Simulation summary

Formula, System, Theory, Remark, Result
single O atom on free-standing graphene with a 5-7-7-5 (Stone-Wales) defect, transition-state structure for through-plane transport, r2SCAN+rVV10, bonds of the sheet break open, absolute height relative to the sheet midplane 0.05 angstrom; Bader effective charge of O -1.29 e; μ_O (PAW sphere) 0.00 μ_B; nearest-neighbour O(guest)–C(sheet) separation 1.29 angstrom; maximum atomic displacement in the sheet 0.87 angstrom; sheet deformation energy 4.92 eV
"bond-breaking step CH3CH2OH* → CH3CHOH* + H* on chlorine-precovered molybdenum (110), 8.9 Cl nm⁻²", periodic surface cell of 1.12 square nanometres, harmonic transition-state theory on RPBE//rev-vdW-DF2, "the layer rearranges into a higher form than its reference, and a lower one may exist; only an estimate, as no saddle converged", "log10 of the probability of reaction per impinging gas molecule at 300 °C, provided the layer does not block it -28.4"